Simulation summary

[r²SCAN+rVV10] La2Hf2O5Te2 [I4/mmm, no. 139]: electron effective mass in the ab plane = 0.36 m_e